Simulation summary

According to BEEF-vdW against the same structure, the Li-Bi compound Li$_{2}$Bi (Cmcm, orthorhombic) (compare: structure) has a ΔE(BEEF-vdW) vs. the trial's reported lower-lying structure of 36 meV/atom.